We ran PBEsol on tetragonal CdZnCa₄Si₂ (space group P4/mmm) and found that its alloy formation enthalpy from the Fm3̄m parent compounds Ca₂ZnSi and Ca₂CdSi is 0.954 meV per atom.